r2SCAN+rVV10 predicts that half-Heusler LiCdSb has an E_f of -0.45 eV atom⁻¹.